| Formula | Space group | System | Functional | Result |
|---|---|---|---|---|
| C6Br3I3 | C2/c | - | r2SCAN+D3(BJ) | density 3.868 g/cm³; mean distance to the nearest neighbour 1.696 Å; lattice constant a 8.611 Å; lattice constant b 16.78 Å; lattice constant c 8.233 Å; β of the conventional cell 90.83 ° |
| C₂₈H₂₄N₂O₄S₄ | P-1 | under 2 GPa pressure | revPBE0 | computed band gap 2.16 eV |
| SbNi2GaO6 | R3 | - | DFT-PBEsol | bulk modulus 196 GPa |
| HfTiAl | P6₃/mmc | - | DFT (LDA) | formation energy -0.24 eV per atom |